DFT results

r2SCAN+rVV10 gives NaSrInI4 [Imma, no. 74] a mean Bader effective charge QB of Na of 0.87 e, a mean Bader effective charge QB of Sr of 1.55 e, a mean Bader effective charge QB of In of 0.66 e and a mean Bader effective charge QB of I of -0.77 e.
r2SCAN meta-GGA predicts that CaYF5 [C2/c, no. 15] has a ΔE_hull of 51 meV/atom, a cohesion energy of 5.85 eV atom⁻¹ and a calculated density of 4.21 g/cm³.
r2SCAN+rVV10 gives Cs3Ag3Ta2S8 [C2] a single-crystal elastic constant C46 of -0.9 GPa.
r2SCAN meta-GGA predicts that Pd7GeSb2 [I4/mmm, no. 139] has a magnitude of CQ(Sb) of 138 MHz and a highest pure quadrupole resonance frequency of antimony of 41.3 MHz.
r2SCAN meta-GGA predicts that Tl2UTe3O12 [R-3m, no. 166] has a magnetization M of 0.00 μB per atom.
HSE06 hybrid DFT gives Ca2Al3O5(OH)3 [Cmce, no. 64] a calculated E_gap of 6.34 eV.
r2SCAN+rVV10 gives InZrTe2 [P-3m1, no. 164] an average imaginary part of the interband relative permittivity (800–2500 nm) of 11.
HSE06 hybrid DFT predicts that Sc3TiTa3N8 [R-3m] has a calculated E_gap of 0.00 eV.
r2SCAN+U gives ZnCoF5 [P21/c, no. 14] an electron effective mass for density of states calculations of 33 mₑ, a conduction band effective density of states Nc at 300 K of 4.7e+21 cm⁻³, an energy of the next same-spin conduction band above the lowest conduction band of 0.00 eV, a mh* of 12 mₑ, a m*_DOS,h of 13 mₑ and an effective valence band density of states (300 K) of 1.2e+21 cm⁻³.
r2SCAN meta-GGA predicts that YHf [P-6m2, no. 187] has a mean atomic volume of 26.7 Å³/atom.
r2SCAN+rVV10 gives OsO2F3 [Pc, no. 7] a calculated minimum vertical band gap in the presence of SOC of 0.95 eV.
r2SCAN+rVV10 gives AgTe2Se3 [I4/mmm, no. 139] a mean atomic volume of 25.4 Å³/atom.
r2SCAN meta-GGA gives dihafnium nitride (Hf2N) [P-3m1, no. 164] a single-crystal elastic constant C11 of 376 GPa, a single-crystal elastic constant C12 of 77.1 GPa, a single-crystal elastic constant C13 of 105 GPa, a single-crystal elastic constant C33 of 371 GPa, a single-crystal elastic constant C44 of 86.9 GPa and a single-crystal elastic constant C14 of -37.4 GPa.
r2SCAN meta-GGA predicts that MgVRh2 [P4/mmm] has a volume scaling exponent of the magnetic moment of 0.75 and a bulk modulus B of 165 GPa.
r2SCAN+U+rVV10 gives TiCl3 [C2/c] a bulk modulus divided by modulus of rigidity of 1.66, a longitudinal sound velocity vL of 3.52 km s⁻¹, a transverse speed of sound of 2.03 km s⁻¹, an average sound velocity of 2.26 km s⁻¹, a T_Debye of 233 K and a κL,min of 0.51 W/(m·K).
r2SCAN meta-GGA gives Sr2Ir2Ge2B [C2/m] a reflectance at a wavelength of 450 nm of 39 %, a reflectance at a wavelength of 550 nm of 39 %, a reflectance at a wavelength of 633 nm of 38 % and a reflectance at a wavelength of 650 nm of 39 %.